First-principles data

With DFT (PBEsol), we obtain for C substituting for Si at the Σ3 (112)[1-10] symmetric tilt grain boundary in fluorite CoSi2 (0.96 at/nm² of solute) (remark: not checked against measurements) a segregation energy from the same sort of site in bulk CoSi2 (negative if bound) (most stable site) of -0.85 eV.
Calculations on cyclic CH2CH2CHCHCH adsorbed on the Si-terminated (10-11) surface of hexagonal MoSi2 with r²SCAN+rVV10//rev-vdW-DF2 (remark: the same calculation in rev-vdW-DF2 missed its lab check) yield a formation energy (against CH4(g) and H2(g)) of 4.70 eV.
With r²SCAN+rVV10, we obtain for ethanol adsorbed on methylated amorphous SiO2 (a model of SiOCH), with 2.8 Si-CH3 and 1.4 OH per nm² (1.45 nm² cell) (remark: one patch of a glass that a learned potential made; the slab may have a lower form) a shortest distance from the molecule's O to the surface's H of 1.70 Å, a shortest distance from the molecule's H to the surface's O of 2.17 Å and a net Bader charge of the adsorbed molecule of 0.03 e.
With DFT (PBEsol), we obtain for boron at the coincidence-lattice interface of ruthenium (0001) with the titanium-terminated (111) face of TiN (areal solute density 1/1.01 nm⁻², commensurate 16:13 surface cells, θ = 13.9°, ε(TiN) = 0.3%, 0.3%) (remark: the same calculation in r2SCAN missed its lab check; an idealized interface, with no sites tried inside the TiN; the conductor would break within itself first) a Rice-Wang change in the work of separation per solute atom (negative if embrittling) (solute on the Ru fracture surface) of -0.01 eV.
With DFT (PBEsol), we obtain for Lu-Nb co-doped Pbcn HfO2 (3.12 cat.% Lu, 3.12 cat.% Nb) (no applied stress, one SQS realization with cell contents Hf30LuNbO64) (remark: not checked against measurements) a shortest edge of the pseudocubic cell of 4.907 Å, a middle edge of the pseudocubic cell of 5.201 Å and a longest edge of the pseudocubic cell of 5.719 Å.
With r²SCAN+rVV10, we obtain for a C atom (in C10H9Ru; bonded to 2 C and Ru, and to Ir of the surface) of the adsorbed product of the step RuCp2 → C10H9Ru* + H* (RuCp2 dissociates at a C-H bond of a ring) on (2×2)-O_fcc/Ir(111) at θ_O = 0.25 (coverage = 0.98/nm2) (remark: the product may have lower forms) a shortest bond length C-C of 1.44 Å, a longest bond length C-C of 1.45 Å, a bond length C-Ru of 2.27 Å, a bond length C-Ir (to the surface) of 2.02 Å and a height above the adsorbate-free surface's top heavy atom of 0.9 Å.
Calculations on the reaction TaO(g) → Ta(g) + O(g) with PBE0-D3(BJ)//ωB97X-D3(BJ) (remark: not checked against measurements; includes a large, rough spin-orbit shift; an atom's spin-orbit lowering may be too small) yield a bond dissociation energy at 0 K of 7.76 eV.
With transition-state theory on r²SCAN+rVV10, we obtain for HfCl4 adsorbed on a full inhibitor layer of acetylacetone (enol) (bound by Hacac → C5H7O2* + ½ H2; 2.5 per nm²), less one molecule per cell, on bare ruthenium(0001) (1.57 nm² periodic slab, gas held at 10 Pa) (remark: not checked against measurements; with estimated vibrations) a log10 of the equilibrium fractional coverage by the intact molecule, ignoring reactions (250 °C) of 0.0.
With rev-vdW-DF2//r²SCAN+rVV10, we obtain for the reaction BCl3 → BCl2* + Cl* (opening one of the surface's Si-Si bonds) on Si(100)-(2×1):H with one H per dimer atom (surface cell area 1.18 nm²) (remark: not checked against measurements) a reaction energy (from the separated reactants to the adsorbed products, with the surface annealed) of -0.17 eV.
With ωB97M-V//ωB97X-D3(BJ), we obtain for the gas-phase dissociation TiCl3(OSiMe3)⁻ → TiCl2(OSiMe3) + Cl⁻ (remark: not checked against measurements) a dissociation energy at 0 K of 2.76 eV.
With r²SCAN with half a core hole, we obtain for an O atom (neighbours Ga at 1.85 Å (which has 4 O), In at 2.09 Å (6 O), In at 2.20 Å (6 O)) in amorphous InGaZnO4 (cooled at 3 K/ps) (defect-free, quenched sample 4, 1 eV broadening, energy scale calibrated to ZnO's measured peak) (remark: such values missed their lab check; a learned potential made the glass) an onset of the O K-edge absorption (where the cross-section reaches 0.25 Mb) of 531.51 eV, a centroid of the O K-edge absorption (over 528 to 548 eV) of 538.86 eV, a peak energy of the O K-edge absorption (1st of 5 peaks) of 533.2 eV, a peak energy of the O K-edge absorption (2nd of 5 peaks) of 536.6 eV, a peak energy of the O K-edge absorption (3rd of 5 peaks) of 540.0 eV and a peak energy of the O K-edge absorption (4th of 5 peaks) of 543.3 eV.
With ωB97M-V//r²SCAN+rVV10, we obtain for the reaction O-H* + Hf(NMe2)4 → O-Hf(NMe2)3* + HNMe2 (first ligand exchange) on hydroxylated (111) surface of MgO with 13.1 bridging OH nm⁻² (0.91 nm² supercell) (remark: r2SCAN+rVV10 missed its lab check on barriers; crowded by its periodic images; includes a rearrangement after desorption) an overall barrier (largest rise from any state to a later one, desorption included) of 0.44 eV.